We ran HSE06 on TaCr2SiC4 in P3m1 (at 4.5 GPa) and found that its minimum optical phonon frequency ω_min at the Γ point (imaginary modes negative) is 84.94 cm⁻¹.

When cubic Ba2RuTlO6 in Fm-3m (fixed Ba2RuAlO6 cell) is calculated with r2SCAN, the minimum optical phonon frequency ω_min at the Γ point (imaginary modes negative) is -115.2 cm⁻¹.

We ran PBEsol on orthorhombic Ti3Zn2Ga in Cmmm and found that its minimum optical phonon frequency ω_min at the Γ point (imaginary modes negative) is 126.4 cm⁻¹.

We ran Stillinger-Weber (force field) on trigonal Cd3HgS2Se2 in P3m1 and found that its minimum optical phonon frequency ω_min at the Γ point (imaginary modes negative) is 43.80 cm⁻¹.

When cubic CdHe2HfF6 in Fm-3m is calculated with SevenNet-l3i5 (machine-learned potential), the minimum optical phonon frequency ω_min at the Γ point (imaginary modes negative) is -168.3 cm⁻¹.

When tetragonal Cs2ZnF4 in I4/mmm (fixed Fr2ZnF4 cell) is calculated with r2SCAN, the minimum optical phonon frequency ω_min at the Γ point (imaginary modes negative) is 59.33 cm⁻¹, the mean clamped-ion dielectric constant is 2.349, the polarization-averaged long-wavelength refractive index is 1.533 and the birefringence (n_e − n_o) is -0.016.

We ran rVV10 on orthorhombic carbon subsulfide in Cmce (pressure: 2 GPa) and found that its minimum optical phonon frequency ω_min at the Γ point (imaginary modes negative) is 40.09 cm⁻¹.

We ran HISS+SOC on Ag2ZnF4 in I-4 and found that its minimum optical phonon frequency ω_min at the Γ point (imaginary modes negative) is 34.67 cm⁻¹.

When trigonal Cs3NaMoWO8 in P3m1 is calculated with PET-OMat-S (machine-learned potential), the minimum optical phonon frequency ω_min at the Γ point (imaginary modes negative) is 25.34 cm⁻¹.

We ran r2SCAN on cubic Cu3AsS4 in P-43m (-2% uniaxial strain parallel to [110]) and found that its minimum optical phonon frequency ω_min at the Γ point (imaginary modes negative) is 76.76 cm⁻¹.

We ran r2SCAN on V2GaC in P63/mmc (+1.2% uniaxial strain along [11-20]) and found that its minimum optical phonon frequency ω_min at the Γ point (imaginary modes negative) is 99.36 cm⁻¹.

When Na4BaSb2 in R-3m (on the lattice of Na4BaAs2) is calculated with PBEsol, the minimum optical phonon frequency ω_min at the Γ point (imaginary modes negative) is 45.70 cm⁻¹.

When orthorhombic Sr2Bi2O7 in Imma is calculated with HSE06, the minimum optical phonon frequency ω_min at the Γ point (imaginary modes negative) is 54.11 cm⁻¹.

When trigonal BaZnPH in P3m1 is calculated with PBEsol, the minimum optical phonon frequency ω_min at the Γ point (imaginary modes negative) is 118.6 cm⁻¹, the mean clamped-ion dielectric constant is 10.45 and the polarization-averaged long-wavelength refractive index is 3.233.

We ran MACE-MPA-0 (machine-learned potential) on Sr2ZrAlO6 in Fm-3m and found that its minimum optical phonon frequency ω_min at the Γ point (imaginary modes negative) is -46.20 cm⁻¹.

When orthorhombic Ba2Au in Amm2 is calculated with PET-OMat-S (machine-learned potential), the minimum optical phonon frequency ω_min at the Γ point (imaginary modes negative) is 47.86 cm⁻¹.

We ran HSE06 on rhombohedral AcRhH6 in R-3m (-3% biaxial strain in (0001), no Poisson relaxation) and found that its minimum optical phonon frequency ω_min at the Γ point (imaginary modes negative) is 98.93 cm⁻¹.

We ran PBEsol on cubic MgTiNi4 in F-43m and found that its minimum optical phonon frequency ω_min at the Γ point (imaginary modes negative) is 92.57 cm⁻¹, its electron-phonon coupling strength λ is 0.155 and its average distance an electron travels between collisions at 300 K is 6.269 nm.

When La3CAs in Pm-3m is calculated with LDA, the minimum optical phonon frequency ω_min at the Γ point (imaginary modes negative) is 61.34 cm⁻¹.

We ran r2SCAN on rhombohedral CaMnF6 in R-3 ((0001) in-plane biaxial strain of +1.5%) and found that its minimum optical phonon frequency ω_min at the Γ point (imaginary modes negative) is 99.19 cm⁻¹.

We ran r2SCAN on half-Heusler TiCoAs in F-43m (pressure: 12 GPa) and found that its minimum optical phonon frequency ω_min at the Γ point (imaginary modes negative) is 282.7 cm⁻¹, its direction-averaged lattice contribution to the thermal conductivity at 300 K is 45.12 W m-1 K-1 and its average κ_L at 300 K (isotopically pure) is 46.35 W m-1 K-1.

We ran PBEsol on monoclinic Cd2Hg2ZnSe5 in Cm ((001) in-plane biaxial strain of +1.5%) and found that its minimum optical phonon frequency ω_min at the Γ point (imaginary modes negative) is 24.39 cm⁻¹.

When rock salt barium oxide ((001) in-plane biaxial strain of -2.4%) is calculated with PBEsol, the minimum optical phonon frequency ω_min at the Γ point (imaginary modes negative) is -103.2 cm⁻¹, the mean clamped-ion dielectric constant is 4.303, the polarization-averaged long-wavelength refractive index is 2.074 and the birefringence (n_e − n_o) is -0.030. In experiments on unstrained BaO (Fm-3m), the refractive index is 1.883 (long-wavelength limit, n infinity). In experiments on unstrained BaO (rock-salt, Fm-3m), the electronic permittivity is 3.8.

When trigonal ZnCd3S3Se in P3m1 (pressure: 1 GPa) is calculated with SG4, the minimum optical phonon frequency ω_min at the Γ point (imaginary modes negative) is 28.48 cm⁻¹.

When cubic TiRuFeGe in F-43m is calculated with HSE06, the minimum optical phonon frequency ω_min at the Γ point (imaginary modes negative) is 228.5 cm⁻¹.

We ran r2SCAN on Zn2Y6Ga3Si in I4mm and found that its minimum optical phonon frequency ω_min at the Γ point (imaginary modes negative) is 74.15 cm⁻¹.

When tetragonal IrNiCu in I4mm (fixed CoNiCu cell) is calculated with HSE06, the minimum optical phonon frequency ω_min at the Γ point (imaginary modes negative) is 140.4 cm⁻¹.

We ran r2SCAN+D3(BJ) on trigonal ZrSnPt3Se10 in P3m1 (pressure: 1.5 GPa) and found that its minimum optical phonon frequency ω_min at the Γ point (imaginary modes negative) is 20.66 cm⁻¹.

We ran PET-OMat-S (machine-learned potential) on tetragonal Mg4CuGa in I422 and found that its minimum optical phonon frequency ω_min at the Γ point (imaginary modes negative) is 118.1 cm⁻¹.

We ran PBEsol on Sr2PtO4 in Imma and found that its minimum optical phonon frequency ω_min at the Γ point (imaginary modes negative) is 71.70 cm⁻¹.

When Ca2CuInS4 in I-42m is calculated with PBEsol, the minimum optical phonon frequency ω_min at the Γ point (imaginary modes negative) is 67.27 cm⁻¹.

When monoclinic Na2CaHfTe4 in P2/m is calculated with r2SCAN, the minimum optical phonon frequency ω_min at the Γ point (imaginary modes negative) is 47.55 cm⁻¹.